HSEsol run on orthorhombic Ru5 Sc6 Sn1 [Immm], (001)-oriented surface, film thickness 20.3 Å finished: density of states within about 0.2 eV of the Fermi level = 0.509 states/eV per atom
DFT (PBEsol) run on Ba5 Ga1 Mg4, (110)-cut slab, approximately 9 Å thick, {110} in cubic notation, with tin replacing the outermost gallium finished: density of states within about 0.2 eV of the Fermi level = 1.064 states/eV per atom
DFT (LDA) run on orthorhombic Al1 Co1 Ti1 [Cmcm], (100)-oriented surface, film thickness 7.7 Å finished: density of states within about 0.2 eV of the Fermi level = 0.620 states/eV per atom
hybrid DFT (HSE06) run on monoclinic Ag3 Au8 [C2/m], (100)-oriented surface, film thickness 13.2 Å finished: density of states within about 0.2 eV of the Fermi level = 0.216 states/eV per atom
HISS run on 1T-PdSe2 [P-3m1], (11-20) surface, 5.6 Å film finished: density of states within about 0.2 eV of the Fermi level = 0.256 states/eV per atom
DFT (LDA) run on Hf2Se, (0001) film, about 12 Å thick, with Ti for the outermost Hf finished: density of states within about 0.2 eV of the Fermi level = 0.861 states/eV per atom, spin polarisation near the Fermi level = -37.03 %, largest spin moment on one atom = 0.527 μB
DFT (PBEsol) run on orthorhombic Ca1 Rh1 Sn2 [Cmcm], (001)-oriented surface, film thickness 11.2 Å finished: density of states within about 0.2 eV of the Fermi level = 0.509 states/eV per atom
DFT (LDA) run on orthorhombic Al2 Cu1 Ni3 [Cmmm], (100)-oriented surface, film thickness 6.9 Å finished: density of states within about 0.2 eV of the Fermi level = 0.680 states/eV per atom
SOGGA run on monoclinic Ge4 Hf1 Ti1 [C2/m], (110)-oriented surface, film thickness 11.8 Å finished: density of states within about 0.2 eV of the Fermi level = 0.659 states/eV per atom
EV93 run on orthorhombic C2 Mo1 W1 [Imm2] finished: density of states within about 0.2 eV of the Fermi level = 0.179 states/eV per atom
r2SCAN+rVV10 run on Sc4ZrNi5 [P4/mmm], (110) surface, 8.8 Å film finished: density of states within about 0.2 eV of the Fermi level = 0.686 states/eV per atom
DFT (r2SCAN) run on orthorhombic Ag2 Au1 Pt1 [Pmm2], (110)-oriented surface, film thickness 6.9 Å finished: density of states within about 0.2 eV of the Fermi level = 0.339 states/eV per atom
DFT (PBEsol) run on tetragonal Ni2 Si1 [P4/nmm] finished: density of states within about 0.2 eV of the Fermi level = 0.234 states/eV per atom
hybrid DFT (HSE06) run on monoclinic Au5 Ga2 Ge2 [C2/m], (110)-oriented surface, film thickness 10.5 Å finished: density of states within about 0.2 eV of the Fermi level = 0.266 states/eV per atom
SOGGA run on tetragonal Ba1 Bi2 Zn2 [I4/mmm], (100)-oriented surface, film thickness 5.0 Å finished: density of states within about 0.2 eV of the Fermi level = 0.647 states/eV per atom
DFT (PBEsol) run on orthorhombic N1 Ti1 Zr1 [Pmn21], (100)-oriented surface, film thickness 4.7 Å finished: density of states within about 0.2 eV of the Fermi level = 1.014 states/eV per atom
DFT (r2SCAN) run on orthorhombic C3 Nb1 Si2 [Imm2], (010)-oriented surface, film thickness 9.7 Å finished: density of states within about 0.2 eV of the Fermi level = 0.252 states/eV per atom
DFT (PBEsol) run on rhombohedral In1 S1 Sc2 [R-3m], (11-20)-oriented surface, film thickness 5.3 Å finished: density of states within about 0.2 eV of the Fermi level = 0.865 states/eV per atom
BEEF-vdW run on MnAl6Si2 [P-62m], (10-10) surface, 11.8 Å film (remark: doubtful) finished: density of states within about 0.2 eV of the Fermi level = 0.456 states/eV per atom
r2SCAN+rVV10 run on SrMgPdGe2 [I-4m2], (100) surface, 8.6 Å film (remark: doubtful) finished: density of states within about 0.2 eV of the Fermi level = 0.461 states/eV per atom
r2SCAN+D3(BJ) run on TaSn4S5Se5 [Cm], sheet, 2 layers finished: density of states within about 0.2 eV of the Fermi level = 0.111 states/eV per atom
DFT (r2SCAN) run on orthorhombic Al1 B1 Ta1 [Cmcm], (001)-oriented surface, film thickness 7.7 Å finished: density of states within about 0.2 eV of the Fermi level = 0.319 states/eV per atom
rev-vdW-DF2 run on tetragonal As2 Ba1 Ir1 Ni1 [I-4m2] finished: density of states within about 0.2 eV of the Fermi level = 0.911 states/eV per atom
DFT (PBEsol) run on tetragonal Au1 Cu1 [I41/amd], (001)-oriented surface, film thickness 12.0 Å (remark: doubtful) finished: density of states within about 0.2 eV of the Fermi level = 0.380 states/eV per atom